| Compound | Symmetry | Case | Method | Volume per atom [Å3/atom] |
|---|---|---|---|---|
| copper aluminum gallium oxide Cu₂AlGaO₄ | Imm2 | (001) biaxial strain, ε = +0.5% | PET-OMat-S (machine-learned potential) | 10.9 |